DFT results

[TASK on r2SCAN+rVV10 geometries] RhAl(001)/PbTiO3(001)/RhAl(001) capacitor (P4mm film, Rh-terminated electrodes) under short-circuit boundary conditions, 16 cation planes thick, ending in TiO2 below and PbO above, CsCl-type RhAl strained to fit the film, abrupt single-domain model, polarized toward the top interface (remark: not checked against measurements; the electrode is strained by up to 7.8%): out-of-plane electric field in the film (negative if it opposes the polarization) = -1.3 MV/cm
[TASK on r2SCAN+rVV10 geometries] orthorhombic (Pca2_1) ZrO2(001) ferroelectric capacitor with B-terminated ZrB2(0001) electrodes at zero bias, monodomain ferroelectric 8 cation layers thick, AlB2-phase ZrB2 strained to be commensurate with it, sharp interfaces, zero of polarization at cubic fluorite (remark: not checked against measurements): out-of-plane electric field in the film (negative if it opposes the polarization) = 1.0 MV/cm
[LDA on r2SCAN+rVV10 geometries] shorted thin-film capacitor of wurtzite-structured Zn0.67Mg0.33O(0001) with N-terminated TaN(111) as top and bottom electrodes, ferroelectric: 8 cation layers, single domain, ordering: zigzag minority-cation chains, electrodes: rock-salt TaN strained to the ferroelectric, interfaces: abrupt (remark: not checked against measurements; an electrode reconstructed; sensitive to the k-mesh; carriers spilled into the film in r2SCAN+rVV10, so barriers and fields reflect a pinned band edge, not the interface): out-of-plane electric field in the film (negative if it opposes the polarization) = 2.6 MV/cm
[PBEsol on r2SCAN+rVV10 geometries] wurtzite AlN(0001) film sandwiched between two Cr(110) electrodes under short-circuit boundary conditions, 8 cation layers thick, bcc Cr strained to match the film, abrupt interfaces, single domain (remark: not checked against measurements): out-of-plane electric field in the film (negative if it opposes the polarization) = 4.3 MV/cm
[LDA on r2SCAN+rVV10 geometries] Ni/o-Hf0.5Zr0.5O2/Ni stack in short circuit ((001)-oriented Pca2_1 film, (110)-oriented metal), 8 cation layers thick, ordered alloy, fcc Ni strained to match the film, abrupt interfaces, single domain, polarization relative to cubic fluorite (remark: not checked against measurements): out-of-plane electric field in the film (negative if it opposes the polarization) = 2.9 MV/cm
[LDA on r2SCAN+rVV10 geometries] Ag/o-ZrO2/Ag stack in short circuit ((001)-oriented Pca2_1 film, (111)-oriented metal), sharp-interface monodomain model, 8 cation planes, fcc Ag strained to the film's in-plane cell, cubic fluorite reference for P (remark: not checked against measurements; the electrode is strained by up to 5.3%): out-of-plane electric field in the film (negative if it opposes the polarization) = -1.0 MV/cm
[r2SCAN+rVV10] a shorted capacitor of polar (Pca21) Hf0.5Zr0.5O2 (001) between W(110) electrodes, 10 cation planes thick, ordered alloy, bcc W strained to fit the film, abrupt single-domain model, polarization counted from cubic fluorite (remark: not checked against measurements): out-of-plane electric field in the film (negative if it opposes the polarization) = 1.6 MV/cm
[RPBE on r2SCAN+rVV10 geometries] BaTiO3(001) thin-film capacitor (polar tetragonal P4mm phase) with TiN(001) electrodes at zero bias (short circuit), 17 cation planes thick, ending in BaO, rock-salt TiN strained to fit the film, abrupt single-domain model (remark: not checked against measurements; the electrode is strained by up to 6.1%; carriers spilled into the film in r2SCAN+rVV10, so barriers and fields reflect a pinned band edge, not the interface): out-of-plane electric field in the film (negative if it opposes the polarization) = 1.4 MV/cm
[r2SCAN+rVV10] short-circuited CoSi2/o-ZrO2/CoSi2 heterostructure (polar Pca2_1 phase, Co-terminated electrodes, all layers (001)-oriented), single-domain film of 8 cation layers, abrupt interfaces, fluorite CoSi2 coherently strained to the film, cubic fluorite as the polarization reference (remark: not checked against measurements): out-of-plane electric field in the film (negative if it opposes the polarization) = 6.4 MV/cm
[r2SCAN+rVV10] shorted BaTiO3-based FeCAP (P4mm phase, (001) orientation) with Ag(001) electrodes, 17 cation planes thick, ending in TiO2, fcc Ag strained to fit the film, abrupt single-domain model (remark: not checked against measurements; sensitive to the k-mesh; sensitive to spin; carriers spilled into the film in r2SCAN+rVV10, so barriers and fields reflect a pinned band edge, not the interface): out-of-plane electric field in the film (negative if it opposes the polarization) = -0.2 MV/cm
[PBEsol on r2SCAN+rVV10 geometries] Ti/o-Hf0.5Zr0.5O2/Ti stack in short circuit ((111)-oriented Pca2_1 film, (0001)-oriented metal), hcp titanium strained onto a cation-ordered film of 6 cation planes, sharp-interface monodomain model, polarization relative to the cubic CaF₂-type structure (remark: not checked against measurements; the electrode is strained by up to 7.9%; an electrode reconstructed): out-of-plane electric field in the film (negative if it opposes the polarization) = 0.7 MV/cm
[LDA on r2SCAN+rVV10 geometries] a shorted capacitor of polar (Pca21) Hf0.5Zr0.5O2 (001) between TiN(110) electrodes, 8 cation planes thick, ordered alloy, rock-salt TiN strained to fit the film, abrupt single-domain model, polarization counted from cubic fluorite (remark: not checked against measurements): out-of-plane electric field in the film (negative if it opposes the polarization) = -5.9 MV/cm